r²SCAN+rVV10 run on polar tetragonal (P4mm) BaTiO3(001) slab between the (001) faces of two short-circuited iron electrodes, 17 cation planes thick, ending in TiO2, bcc Fe strained to fit the film, abrupt single-domain model, at the interface that the polarization points away from (remark: not checked against measurements) finished: 2D density of O(film)···Fe(electrode) close contacts = 12.7 per nm², shortest O(film)–Fe(electrode) distance = 1.94 angstrom, average O(film)–Fe(electrode) contact distance = 1.94 angstrom, 2D density of Ti(film)···Fe(electrode) close contacts = 31.8 per nm², shortest Ti(film)–Fe(electrode) distance = 2.88 angstrom, average Ti(film)–Fe(electrode) contact distance = 3.00 angstrom